{"formula": "Sc6Ga2C", "sg": "Fm-3m", "xc": "r2SCAN", "wavelength of the dip in reflectivity [nm]": 460, "dip reflectivity R_dip [%]": 40}
{"formula": "monoclinic Zr2TiTe6", "sg": "No. 12", "xc": "r2SCAN+rVV10", "wavelength of the dip in reflectivity [nm]": 540, "dip reflectivity R_dip [%]": 30}
{"formula": "tetragonal PrBi (praseodymium monobismuthide)", "sg": "No. 123", "xc": "r2SCAN+rVV10", "wavelength of the dip in reflectivity [nm]": 650, "dip reflectivity R_dip [%]": 49}
{"formula": "hexagonal YPdTl", "sg": "No. 189", "xc": "r2SCAN", "wavelength of the dip in reflectivity [nm]": 460, "dip reflectivity R_dip [%]": 46}
{"formula": "tetragonal CaTi2Ir2", "sg": "No. 139", "xc": "r2SCAN", "wavelength of the dip in reflectivity [nm]": 390, "dip reflectivity R_dip [%]": 40}
{"formula": "tetragonal Sc4Ir3Zn", "sg": "No. 139", "xc": "r2SCAN", "wavelength of the dip in reflectivity [nm]": 460, "dip reflectivity R_dip [%]": 33}
{"formula": "tetragonal LiSrGa", "sg": "No. 139", "xc": "r2SCAN", "wavelength of the dip in reflectivity [nm]": 560, "dip reflectivity R_dip [%]": 52}
{"formula": "Ca6Au5In", "sg": "Cmmm", "xc": "r2SCAN", "wavelength of the dip in reflectivity [nm]": 480, "dip reflectivity R_dip [%]": 34}
{"formula": "orthorhombic Y3RhPd2InSn2", "sg": "No. 38", "xc": "r2SCAN", "wavelength of the dip in reflectivity [nm]": 440, "dip reflectivity R_dip [%]": 46}
{"formula": "monoclinic PdGa5", "sg": "No. 11", "xc": "r2SCAN", "wavelength of the dip in reflectivity [nm]": 650, "dip reflectivity R_dip [%]": 62}
{"formula": "cubic Rh2Si", "sg": "No. 225", "xc": "r2SCAN", "wavelength of the dip in reflectivity [nm]": 520, "dip reflectivity R_dip [%]": 52}
{"formula": "tetragonal Mn4CoRu3", "sg": "No. 123", "xc": "r2SCAN", "wavelength of the dip in reflectivity [nm]": 670, "dip reflectivity R_dip [%]": 55}
{"formula": "Cu3CoO6", "sg": "Cmmm", "xc": "r2SCAN+U", "wavelength of the dip in reflectivity [nm]": 710, "dip reflectivity R_dip [%]": 42}
{"formula": "rhombohedral La6Rh2IrN", "sg": "No. 146", "xc": "r2SCAN", "wavelength of the dip in reflectivity [nm]": 460, "dip reflectivity R_dip [%]": 44}
{"formula": "tetragonal CrRu2Zn", "sg": "No. 123", "xc": "r2SCAN", "wavelength of the dip in reflectivity [nm]": 520, "dip reflectivity R_dip [%]": 59}
{"formula": "hexagonal Sc6RuGa2", "sg": "No. 189", "xc": "r2SCAN", "wavelength of the dip in reflectivity [nm]": 530, "dip reflectivity R_dip [%]": 40}